Simulation summary

Q: What does rev-vdW-DF2 give for the reaction SiH3N(CH3)2* → N(CH3)2* + SiH3* on Ni-terminated δ-Ni2Si(100) (axes b < a < c) precovered with 13.4 Si per nm² (1.05 nm² cell) (remark: the surface itself rearranges)?
A: The d<sub>TS</sub>(N-Si), breaking bond is 2.02 Å, the abs(ν<sub>imag</sub>) at the TS, rigid slab is 152 cm⁻¹, the Q<sub>ads</sub>^TS (Bader, net) is -0.29 e and the zero-point vibrational energy correction to the forward reaction barrier is -0.05 eV.

Q: What does rev-vdW-DF2 give for SiBrN(CH<sub>3</sub>)<sub>2</sub>* dissociation to N(CH<sub>3</sub>)<sub>2</sub>* and SiBr* on the silicon-terminated (021) surface of C49-phase TiSi<sub>2</sub> (a < c < b setting)?
A: The d<sub>TS</sub>(N-Si), breaking bond is 2.43 Å, the abs(ν<sub>imag</sub>) at the TS, rigid slab is 118 cm⁻¹, the Q<sub>ads</sub>^TS (Bader, net) is -0.85 e and the zero-point vibrational energy correction to the forward reaction barrier is -0.04 eV.

Q: What does rev-vdW-DF2 give for the reaction SiF3N(CH3)2* → N(CH3)2* + SiF3* on Mo/Si-terminated tetragonal MoSi2(110) (remark: DFT didn't follow the whole path)?
A: The d<sub>TS</sub>(N-Si), breaking bond is 1.82 Å, the abs(ν<sub>imag</sub>) at the TS, rigid slab is 86 cm⁻¹, the Q<sub>ads</sub>^TS (Bader, net) is -0.30 e and the zero-point vibrational energy correction to the forward reaction barrier is -0.02 eV.